DFT results

InGa5P2As4 (Pmm2), Cd substituting for Ga (site 1 of 5), 1 in 10 by r2SCAN -> lattice parameter along the a axis 4.020 Å, lattice constant b 4.016 Å, cell parameter along the c axis 17.21 Å, average distance from the dopant site to its 4 nearest neighbors 2.537 Å, change in average atomic volume 1.700 %
magnesium lead sulfide (MgPb<sub>6</sub>S<sub>7</sub>) (P-1) by r2SCAN -> lattice parameter along the a axis 5.920 Å, lattice constant b 7.229 Å, cell parameter along the c axis 9.290 Å
intermetallic MgPt<sub>7</sub> (Fm-3m), Pd-on-Pt substitution (next to 12 Pt), 1 out of 28 by r2SCAN -> lattice parameter along the a axis 7.865 Å, average distance from the dopant site to its 12 nearest neighbors 2.780 Å, change in average atomic volume -0.093 %
intermetallic Sc<sub>3</sub>Ru<sub>2</sub>IrAl<sub>3</sub> (P-62m) by r2SCAN -> lattice parameter along the a axis 6.732 Å, cell parameter along the c axis 3.884 Å